DFT (PBEsol) predicts that VCoGe2 (P4/nmm, no. 129) (-0.5% (001) biaxial strain) has a N(E) within ~0.2 eV of EF of 0.751 states/eV per atom, a strain energy of 0.691 meV atom⁻¹ and a mean in-plane normal stress in the tension-positive convention of -1.661 GPa.
DFT (PBEsol) gives Fe6CoPt2Mn (P4mm, no. 99) a N(E) within ~0.2 eV of EF of 0.954 states/eV per atom, an electron spin polarization in an energy window around EF of -14.12 % and a largest atomic spin magnetic moment of 2.916 Bohr magnetons.
r2SCAN+SOC predicts that HfFe2 (Fd-3m, no. 227) has a N(E) within ~0.2 eV of EF of 0.488 states/eV per atom, a largest atomic spin magnetic moment of 2.229 Bohr magnetons and a largest single-atom μ_orb (magnitude) of 0.042 Bohr magnetons.
MS2 predicts that Sn2InN (R3m, no. 160) has a N(E) within ~0.2 eV of EF of 0.364 states/eV per atom and an average Fermi velocity of 8.477 10⁵ m/s.
HISS predicts that Ba2IrO6 (Fm-3m, no. 225) (+1.5% (110) biaxial strain) (remark: doubtful: the cells may be in different spin or electronic states, so their differences needn't come from the stated change) has a N(E) within ~0.2 eV of EF of 0.388 states/eV per atom, a strain energy of -6.007 meV atom⁻¹ and a mean in-plane normal stress in the tension-positive convention of 0.992 GPa.
DFT (PBEsol) predicts that V2MoGe6 (C222, no. 21) has a N(E) within ~0.2 eV of EF of 0.529 states/eV per atom, a Voigt–Reuss–Hill shear modulus of 117.5 GPa, a VRH Young's modulus of 283.1 GPa, a Poisson's ratio (Voigt–Reuss–Hill average) of 0.205, a polycrystalline longitudinal elastic wave velocity vl of 6.254 km/s and a vt (polycrystal) of 3.810 km/s.
DFT-LDA predicts that Mo4GaGeC2 (P-6m2) (-1.5% uniaxial strain along [0001]) has a N(E) within ~0.2 eV of EF of 0.529 states/eV per atom.
PBEsol+SOC predicts that CoPt3 (P4/mmm, no. 123) has a N(E) within ~0.2 eV of EF of 1.137 states/eV per atom, a largest atomic spin magnetic moment of 1.896 Bohr magnetons and a largest single-atom μ_orb (magnitude) of 0.060 Bohr magnetons. When CoPt3 (L1_2 ordered, Pm-3m) is measured, the ordered moment is 1.64 μB (for Co, bulk, chemically ordered, polarized neutron scattering).
r2SCAN+rVV10 gives YCoGa5 (P4/mmm) (+2.25% biaxial strain in the (001) plane) a N(E) within ~0.2 eV of EF of 0.266 states/eV per atom.
optB88-vdW predicts that Al2Ga2Se3Te3 (P2/m, no. 10) has a N(E) within ~0.2 eV of EF of 0.290 states/eV per atom.
r2SCAN meta-GGA gives Fe2B3 (Cmcm, no. 63) a N(E) within ~0.2 eV of EF of 0.468 states/eV per atom, an electron spin polarization in an energy window around EF of -15.98 %, a Voigt–Reuss–Hill shear modulus of 116.8 GPa, a VRH Young's modulus of 288.0 GPa, a largest atomic spin magnetic moment of 2.381 Bohr magnetons and a Poisson's ratio (Voigt–Reuss–Hill average) of 0.233.
DFT-LDA gives RuCu5Al (R3m, no. 160) a N(E) within ~0.2 eV of EF of 0.600 states/eV per atom.